Simulation summary

compound & case & functional & remark & charge state stable throughout the band gap of In$_{0.5}$Ga$_{0.5}$As [e] \\
\hline
C on As's site with added H near the interface of Al2O3 on As-terminated In0.5Ga0.5As(001) & depth 3.8 Å in the In$_{0.5}$Ga$_{0.5}$As, upper As-terminated (001) face against Al$_2$O$_3$, interface 1 & TASK & one site in one model; shallow levels aren't counted & 0.00 \\